Calculated properties

The perfect 0° (screw) dislocation in GaSb (F-43m) (Burgers vector b = 1/2⟨110⟩, ξ = ⟨110⟩, lowest-energy core configuration among those tried, dipole supercell, d_core–core = 21 Å) was studied in r2SCAN (remark: not checked against measurements; a split core, whose energy depends on the cell; the lowest core is split in two, so its energy depends on the cell), where its dislocation core energy per unit length (core radius r_c = b) equals 0.267 eV/Å and its dislocation line energy (core + elastic) equals 0.597 eV/Å. The mixed edge-screw dislocation with b = 1/2⟨111⟩ and its line at 71° to the Burgers vector in Nb (Im-3m) (dislocation with b = 1/2⟨111⟩ lying along ⟨111⟩ in the (110) slip plane, periodic dipole model, 23 Å between cores) was studied in PBEsol (remark: not checked against measurements), where its dislocation core energy per unit length (core radius r_c = b) equals 0.352 eV/Å, its dislocation line energy (core + elastic) equals 0.620 eV/Å, its Kb²/4π equals 0.165 eV/Å and its dislocation excess volume per unit length equals 1.4 Å³/Å. The 90° Shockley partial dislocation in ZnSe (F-43m) (Burgers vector 1/6⟨112⟩, line along ⟨110⟩, glide plane (111), core structure: glide set, unreconstructed, dipole array with cores 19 Å apart) was studied in r2SCAN (remark: not checked against measurements), where its dislocation core energy per unit length (core radius r_c = b), average of the Se and Zn cores equals 0.267 eV/Å, its total energy per unit length of dislocation line, E_core + E_el + E_SF, Se/Zn core average equals 0.513 eV/Å, its Kb²/4π equals 0.116 eV/Å and its excess volume per unit length, mean of the Se and Zn cores equals 1.6 Å³/Å. Within r2SCAN, the undissociated 60° dislocation in ZnTe (F-43m) (Burgers vector 1/2⟨110⟩, line along ⟨110⟩, glide plane (111), core structure: glide set, with a 5/7 ring and a single period, dipole array with cores 21 Å apart) (remark: not checked against measurements; the cell has little or no gap, so it may not be converged; depends a little on where the elastic correction puts the line) is found to have a dislocation core energy per unit length (core radius r_c = b), average of the Te and Zn cores of 0.344 eV/Å. Within PBEsol, 60° dislocations with b = 1/2⟨110⟩ in Rh (Fm-3m) (dislocation with b = 1/2⟨110⟩ lying along ⟨110⟩ in the (111) slip plane, periodic dipole model, 24 Å between cores) (remark: not checked against measurements; includes a splitting whose width the cell sets) is found to have a dislocation core energy per unit length (core radius r_c = b) of 0.237 eV/Å. Within PBEsol, the 1/2⟨110⟩ pure edge dislocation in Al (Fm-3m) (dislocation with b = 1/2⟨110⟩ lying along ⟨112⟩ in the (111) slip plane, periodic dipole model, 25 Å between cores) (remark: not checked against measurements; the shear moduli aren't converged; includes a splitting whose width the cell sets) is found to have a dislocation core energy per unit length (core radius r_c = b) of 0.108 eV/Å. Within r2SCAN, the 30° Shockley partial dislocation on the basal plane in InN (P6_3mc) (Burgers vector 1/3⟨1-100⟩, line along ⟨11-20⟩, glide plane (0001), core structure: glide set, unreconstructed, dipole array with cores 17 Å apart) (remark: not checked against measurements; the cell has little or no gap, so it may not be converged) is found to have a dislocation core energy per unit length (core radius r_c = b), average of the In and N cores of 0.282 eV/Å and a total energy per unit length of dislocation line, E_core + E_el + E_SF, In/N core average of 0.546 eV/Å. The Frank partial bounding an extrinsic stacking fault in BN (F-43m) (b = 1/3⟨111⟩, ξ = ⟨110⟩, SF plane (111), best core geometry from the search, dipole configuration under periodic boundary conditions, core spacing 12 Å) was studied in r2SCAN (remark: not checked against measurements; the cell has little or no gap, so it may not be converged; an electronic state is unsure), where its dislocation core energy per unit length (core radius r_c = b), average of the B and N cores equals 3.221 eV/Å and its total energy per unit length of dislocation line, E_core + E_el + E_SF, B/N core average equals 3.962 eV/Å.